DFT results

Task: estimate the r²SCAN result for RuPt8 [I4/mmm].
Answer: optical reflectance for 589 nm light 77.09 %, refractive index at 589 nm 2.243, extinction coefficient k at 589 nm 5.352, refractive index at 193 nm 1.090 and extinction coefficient k at 193 nm 1.504

Task: estimate the LDA result for NbNi [P4/mmm].
Answer: optical reflectance for 589 nm light 60.87 %, refractive index at 589 nm 2.444, extinction coefficient k at 589 nm 3.623, refractive index at 193 nm 0.879, extinction coefficient k at 193 nm 2.621 and lowest zone-center optical phonon frequency (negative if imaginary) 195.8 1/cm

Q: What does r²SCAN give for VWTa2C4 [R-3m]?
A: The optical reflectance for 589 nm light is 53.79 %, the refractive index at 589 nm is 2.326, the extinction coefficient k at 589 nm is 3.012, the refractive index at 193 nm is 2.193 and the extinction coefficient k at 193 nm is 2.309.

Task: estimate the MN15 result for Cd3HgS4 [R3m].
Answer: optical reflectance for 589 nm light 15.82 %, refractive index at 589 nm 2.321, extinction coefficient k at 589 nm 0.000, refractive index at 193 nm 2.302 and extinction coefficient k at 193 nm 0.783

Q: What does r²SCAN give for CaFe7O12 [Im-3] (remark: not the ground state; doubtful)?
A: The optical reflectance for 589 nm light is 16.18 %, the refractive index at 589 nm is 1.987, the extinction coefficient k at 589 nm is 0.748, the refractive index at 193 nm is 1.627 and the extinction coefficient k at 193 nm is 1.164.

Task: estimate the PBEsol result for Ag4SiCO6 [Pm].
Answer: optical reflectance for 589 nm light 20.88 %, refractive index at 589 nm 2.617, extinction coefficient k at 589 nm 0.386, refractive index at 193 nm 1.943 and extinction coefficient k at 193 nm 1.137

Q: What does r²SCAN give for Ga4N2AsSb [P-4m2] (remark: doubtful)?
A: The optical reflectance for 589 nm light is 17.96 % and the refractive index at 589 nm is 2.365.

Task: estimate the r²SCAN result for Zr2Ta3Cr [R-3m] (+1.2% axial strain in the [1-100] direction).
Answer: optical reflectance for 589 nm light 58.41 %, refractive index at 589 nm 3.796, extinction coefficient k at 589 nm 3.675, refractive index at 193 nm 1.550 and extinction coefficient k at 193 nm 2.579

Task: estimate the r²SCAN result for Ti4S2Se5Te [P3m1] (fixed Zr4S2Se5Te cell).
Answer: optical reflectance for 589 nm light 38.10 %, refractive index at 589 nm 3.208, extinction coefficient k at 589 nm 1.739, refractive index at 193 nm 1.201 and extinction coefficient k at 193 nm 1.110

Q: What does MVS give for Pd9CuSn2 [P4/mmm]?
A: The optical reflectance for 589 nm light is 66.08 %, the refractive index at 589 nm is 2.342, the extinction coefficient k at 589 nm is 4.055, the refractive index at 193 nm is 1.235 and the extinction coefficient k at 193 nm is 1.573.

Task: estimate the PBEsol result for AuGeSb [F-43m] (+2% axial strain in the [110] direction).
Answer: optical reflectance for 589 nm light 66.84 %, refractive index at 589 nm 2.949, extinction coefficient k at 589 nm 4.470, refractive index at 193 nm 0.791 and extinction coefficient k at 193 nm 2.263

Q: What does MN12-SX give for BiAsSb2S3Te3 [Pm]?
A: The optical reflectance for 589 nm light is 54.79 %, the refractive index at 589 nm is 5.634, the extinction coefficient k at 589 nm is 2.417, the refractive index at 193 nm is 0.993 and the extinction coefficient k at 193 nm is 1.760.

Task: estimate the PBEsol result for YPd5Se [P4/mmm] (+1.5% axial strain in the [001] direction).
Answer: optical reflectance for 589 nm light 54.90 %, refractive index at 589 nm 3.341, extinction coefficient k at 589 nm 3.284, refractive index at 193 nm 1.373 and extinction coefficient k at 193 nm 1.668

Task: estimate the r²SCAN result for Zn3Lu4Ga [P4/mmm] (fixed Mg3Lu4Ga cell).
Answer: optical reflectance for 589 nm light 60.53 %, refractive index at 589 nm 2.812, extinction coefficient k at 589 nm 3.737, refractive index at 193 nm 1.083 and extinction coefficient k at 193 nm 2.021

Q: What does HSE06 give for Lu3FeO6 [Cmc21] (on the lattice of La3FeO6)?
A: The optical reflectance for 589 nm light is 9.929 %, the refractive index at 589 nm is 1.920, the extinction coefficient k at 589 nm is 0.000, the refractive index at 193 nm is 2.132 and the extinction coefficient k at 193 nm is 0.531.

Q: What does WC give for CsCl-type TiRu (-1.5% axial strain in the [111] direction)?
A: The optical reflectance for 589 nm light is 58.96 %, the refractive index at 589 nm is 5.044, the extinction coefficient k at 589 nm is 3.554, the refractive index at 193 nm is 0.859 and the extinction coefficient k at 193 nm is 2.642.

Task: estimate the HSE06+BSE result for cubic potassium niobate (-1% axial strain in the [001] direction).
Answer: optical reflectance for 589 nm light 20.18 % and refractive index at 589 nm 2.631
Measurements on unstrained KNbO3 (amorphous) find a refractive index of 2.119 (barrier layer amorphised by He ion implantation, waveguide mode profiling).

Q: What does PBEsol give for Ru3Co2Al5 [P2/m]?
A: The optical reflectance for 589 nm light is 48.88 %, the refractive index at 589 nm is 2.501, the refractive index at 193 nm is 2.407 and the extinction coefficient k at 193 nm is 1.861.

Task: estimate the r²SCAN result for CePtPO [P4/nmm].
Answer: optical reflectance for 589 nm light 32.77 %, refractive index at 589 nm 1.200, extinction coefficient k at 589 nm 1.516, refractive index at 193 nm 2.067 and extinction coefficient k at 193 nm 1.528

Q: What does r²SCAN give for TiWPd2Si2 [P21/m]?
A: The optical reflectance for 589 nm light is 52.39 %, the refractive index at 589 nm is 3.355, the extinction coefficient k at 589 nm is 3.037, the refractive index at 193 nm is 1.881 and the extinction coefficient k at 193 nm is 2.132.

Q: What does SCAN give for Nb3Co2NiSi3 [P3m1]?
A: The optical reflectance for 589 nm light is 49.03 %, the refractive index at 589 nm is 4.787, the extinction coefficient k at 589 nm is 2.019, the refractive index at 193 nm is 1.507 and the extinction coefficient k at 193 nm is 2.626.

Task: estimate the r²SCAN+rVV10 result for TiTe2 [Cmce].
Answer: optical reflectance for 589 nm light 31.67 %, refractive index at 589 nm 2.904, extinction coefficient k at 589 nm 1.326, refractive index at 193 nm 1.715 and extinction coefficient k at 193 nm 0.904

Task: estimate the r²SCAN+D3(BJ) result for HfS5 [Cmcm] (remark: doubtful).
Answer: optical reflectance for 589 nm light 31.68 % and extinction coefficient k at 589 nm 1.430

Task: estimate the mTASK result for Nb6CoRh [Pm-3].
Answer: optical reflectance for 589 nm light 67.16 %, refractive index at 589 nm 3.850, extinction coefficient k at 589 nm 4.835, refractive index at 193 nm 1.674 and extinction coefficient k at 193 nm 2.840

Q: What does PBEsol give for VZrCN [P4mm] (on the lattice of TiZrCN) (remark: doubtful: two programs disagree under PBEsol)?
A: The optical reflectance for 589 nm light is 40.46 % and the extinction coefficient k at 589 nm is 2.069.

Q: What does PBEsol give for Sr2Au10AlGa [P-4m2]?
A: The optical reflectance for 589 nm light is 63.12 % and the extinction coefficient k at 193 nm is 1.545.

Q: What does PBEsol give for AuAg2SnBi [P3m1] (fixed AuIn2SnBi cell)?
A: The optical reflectance for 589 nm light is 81.25 %, the refractive index at 589 nm is 1.068, the extinction coefficient k at 589 nm is 4.303, the refractive index at 193 nm is 0.633 and the extinction coefficient k at 193 nm is 1.491.

Q: What does PBEsol give for ruthenium dioxide [P4_2/mnm] ([100], [001] shear strain component = +2.25%)?
A: The optical reflectance for 589 nm light is 42.05 %, the refractive index at 589 nm is 0.698, the extinction coefficient k at 589 nm is 1.391, the refractive index at 193 nm is 2.275 and the extinction coefficient k at 193 nm is 1.276.

Q: What does SCAN give for MoCl3 [Pm-3m]?
A: The optical reflectance for 589 nm light is 16.52 %, the refractive index at 589 nm is 0.462, the extinction coefficient k at 589 nm is 0.277, the refractive index at 193 nm is 1.784 and the extinction coefficient k at 193 nm is 1.546.

Q: What does r²SCAN+rVV10 give for Cr7Sn [Pm-3]?
A: The optical reflectance for 589 nm light is 64.80 %, the refractive index at 589 nm is 3.346, the extinction coefficient k at 589 nm is 4.374, the refractive index at 193 nm is 1.079 and the extinction coefficient k at 193 nm is 2.416.

Q: What does r²SCAN+D3(BJ) give for InGaAs2 [Cmmm]?
A: The optical reflectance for 589 nm light is 68.27 %, the refractive index at 589 nm is 3.178, the extinction coefficient k at 589 nm is 4.754, the refractive index at 193 nm is 0.604 and the extinction coefficient k at 193 nm is 2.287.

Q: What does r²SCAN give for TaAg [Pm-3m] (on the lattice of TaRu)?
A: The optical reflectance for 589 nm light is 57.04 %, the refractive index at 589 nm is 2.490, the extinction coefficient k at 589 nm is 3.317, the refractive index at 193 nm is 2.655 and the extinction coefficient k at 193 nm is 2.104.